First-principles data

Compound & Symmetry & Method & Remark & Formation energy from the elements [eV per atom] \\
\hline
zirconium vanadium nitride (Zr2VN2) & C2/m & r2SCAN+SOC & doubtful: it includes the strain energy of another functional's geometry & -1.5 \\
Pt2La2SiGe3 & Amm2 & PBEsol & - & -1.0 \\